r2SCAN + T-matrix and Boltzmann transport predicts that a lanthanum substitutional on silicon in 4H-silicon carbide (4H structure, k site of the Si sublattice, defect charge -1, 1e20 defects per cm³, phonon-carrier scattering excluded, isotropic average) (remark: this method missed its lab check on dopants that give free carriers; the defect's scattering is probably a little low) has a lattice thermal conductivity at 300 K with defect scattering from force-constant changes only of 173 W/(m K).